{"compound": "rhombohedral Sc3RhPt3", "space_group": "No. 148", "method": "r²SCAN", "ħω_p [eV]": 3.32, "r.m.s. Fermi speed [×10⁵ m/s]": 3.92, "ρλ [×10⁻¹⁶ Ω m²]": 19.1, "minimum unscreened plasma frequency [eV]": 2.85, "maximum plasma energy ħω_p [eV]": 3.53, "figure of merit ρλ along the optimal transport axis [×10⁻¹⁶ Ω m²]": 17.1}
{"compound": "hexagonal Zr2Ta3Rh", "space_group": "No. 194", "method": "r²SCAN", "ħω_p [eV]": 3.36, "r.m.s. Fermi speed [×10⁵ m/s]": 3.85, "ρλ [×10⁻¹⁶ Ω m²]": 17.7, "minimum unscreened plasma frequency [eV]": 3.11, "maximum plasma energy ħω_p [eV]": 3.80, "figure of merit ρλ along the optimal transport axis [×10⁻¹⁶ Ω m²]": 13.9}
{"compound": "hexagonal Ca2Rh3Si", "space_group": "No. 194", "method": "r²SCAN", "ħω_p [eV]": 3.91, "r.m.s. Fermi speed [×10⁵ m/s]": 3.81, "ρλ [×10⁻¹⁶ Ω m²]": 13.4, "minimum unscreened plasma frequency [eV]": 3.08, "maximum plasma energy ħω_p [eV]": 5.17, "figure of merit ρλ along the optimal transport axis [×10⁻¹⁶ Ω m²]": 8.18}
{"compound": "orthorhombic Ti4NbCo3", "space_group": "No. 47", "method": "r²SCAN", "ħω_p [eV]": 4.27, "r.m.s. Fermi speed [×10⁵ m/s]": 3.61, "ρλ [×10⁻¹⁶ Ω m²]": 10.5, "minimum unscreened plasma frequency [eV]": 3.66, "maximum plasma energy ħω_p [eV]": 4.90, "figure of merit ρλ along the optimal transport axis [×10⁻¹⁶ Ω m²]": 8.36}
{"compound": "orthorhombic Y2ScPdGa3Ge2", "space_group": "No. 38", "method": "r²SCAN", "ħω_p [eV]": 3.19, "r.m.s. Fermi speed [×10⁵ m/s]": 4.23, "ρλ [×10⁻¹⁶ Ω m²]": 22.0, "minimum unscreened plasma frequency [eV]": 3.04, "maximum plasma energy ħω_p [eV]": 3.41, "figure of merit ρλ along the optimal transport axis [×10⁻¹⁶ Ω m²]": 21.2}
{"compound": "tetragonal Ti2Ni9In", "space_group": "No. 123", "method": "r²SCAN", "ħω_p [eV]": 2.41, "r.m.s. Fermi speed [×10⁵ m/s]": 2.43, "ρλ [×10⁻¹⁶ Ω m²]": 25.8, "minimum unscreened plasma frequency [eV]": 2.24, "maximum plasma energy ħω_p [eV]": 2.49, "figure of merit ρλ along the optimal transport axis [×10⁻¹⁶ Ω m²]": 24.1}
{"compound": "monoclinic VPd8Pt2", "space_group": "No. 12", "method": "r²SCAN", "ħω_p [eV]": 3.61, "r.m.s. Fermi speed [×10⁵ m/s]": 2.75, "ρλ [×10⁻¹⁶ Ω m²]": 12.3, "minimum unscreened plasma frequency [eV]": 3.52, "maximum plasma energy ħω_p [eV]": 3.73, "figure of merit ρλ along the optimal transport axis [×10⁻¹⁶ Ω m²]": 11.1}
{"compound": "orthorhombic WMo2", "space_group": "No. 63", "method": "r²SCAN", "ħω_p [eV]": 7.55, "r.m.s. Fermi speed [×10⁵ m/s]": 8.37, "ρλ [×10⁻¹⁶ Ω m²]": 7.66, "minimum unscreened plasma frequency [eV]": 7.46, "maximum plasma energy ħω_p [eV]": 7.69, "figure of merit ρλ along the optimal transport axis [×10⁻¹⁶ Ω m²]": 7.30}
{"compound": "ZnP3O9", "space_group": "Cc", "method": "r²SCAN", "ħω_p [eV]": 0.59, "r.m.s. Fermi speed [×10⁵ m/s]": 0.80, "ρλ [×10⁻¹⁶ Ω m²]": 127, "minimum unscreened plasma frequency [eV]": 0.40, "maximum plasma energy ħω_p [eV]": 0.82, "figure of merit ρλ along the optimal transport axis [×10⁻¹⁶ Ω m²]": 75.9}
{"compound": "rhombohedral Ca2Pd3Au", "space_group": "No. 166", "method": "r²SCAN", "ħω_p [eV]": 4.26, "r.m.s. Fermi speed [×10⁵ m/s]": 5.94, "ρλ [×10⁻¹⁶ Ω m²]": 17.2, "minimum unscreened plasma frequency [eV]": 3.90, "maximum plasma energy ħω_p [eV]": 4.89, "figure of merit ρλ along the optimal transport axis [×10⁻¹⁶ Ω m²]": 13.7}
{"compound": "orthorhombic CaCu4Al", "space_group": "No. 65", "method": "r²SCAN", "ħω_p [eV]": 6.78, "r.m.s. Fermi speed [×10⁵ m/s]": 7.70, "ρλ [×10⁻¹⁶ Ω m²]": 9.09, "minimum unscreened plasma frequency [eV]": 5.53, "maximum plasma energy ħω_p [eV]": 7.62, "figure of merit ρλ along the optimal transport axis [×10⁻¹⁶ Ω m²]": 7.35}
{"compound": "cubic La7Zn", "space_group": "No. 225", "method": "r²SCAN", "ħω_p [eV]": 3.13, "r.m.s. Fermi speed [×10⁵ m/s]": 3.37, "ρλ [×10⁻¹⁶ Ω m²]": 18.1}
{"compound": "hexagonal YNiGa", "space_group": "No. 189", "method": "r²SCAN", "ħω_p [eV]": 4.10, "r.m.s. Fermi speed [×10⁵ m/s]": 3.83, "ρλ [×10⁻¹⁶ Ω m²]": 12.5, "minimum unscreened plasma frequency [eV]": 3.46, "maximum plasma energy ħω_p [eV]": 5.14, "figure of merit ρλ along the optimal transport axis [×10⁻¹⁶ Ω m²]": 8.25}
{"compound": "orthorhombic V2NiPd6", "space_group": "No. 69", "method": "r²SCAN", "ħω_p [eV]": 3.84, "r.m.s. Fermi speed [×10⁵ m/s]": 3.38, "ρλ [×10⁻¹⁶ Ω m²]": 13.6, "minimum unscreened plasma frequency [eV]": 3.64, "maximum plasma energy ħω_p [eV]": 4.06, "figure of merit ρλ along the optimal transport axis [×10⁻¹⁶ Ω m²]": 13.0}
{"compound": "Zr4FeGa", "space_group": "P4/mcc", "method": "r²SCAN", "ħω_p [eV]": 2.71, "r.m.s. Fermi speed [×10⁵ m/s]": 2.66, "ρλ [×10⁻¹⁶ Ω m²]": 19.6, "minimum unscreened plasma frequency [eV]": 2.29, "maximum plasma energy ħω_p [eV]": 3.40, "figure of merit ρλ along the optimal transport axis [×10⁻¹⁶ Ω m²]": 13.7}
{"compound": "orthorhombic MoCr5", "space_group": "No. 65", "method": "r²SCAN", "ħω_p [eV]": 3.27, "r.m.s. Fermi speed [×10⁵ m/s]": 5.38, "ρλ [×10⁻¹⁶ Ω m²]": 25.6, "minimum unscreened plasma frequency [eV]": 2.56, "maximum plasma energy ħω_p [eV]": 3.67, "figure of merit ρλ along the optimal transport axis [×10⁻¹⁶ Ω m²]": 20.1}